formula & symmetry & system & method & result \\
\hline
theta-aluminium oxide & - & - & DFT-PBEsol & hole mass (harmonic mean over directions) 3.836 m_e \\
TiWAl6 & C2/m & +1.5% uniaxial strain along [010] & DFT-r2SCAN & density of states within about 0.2 eV of the Fermi level 0.207 states/eV per atom; energy relative to the unstrained cell 2.066 meV/atom; uniaxial stress, positive in tension 2.949 GPa \\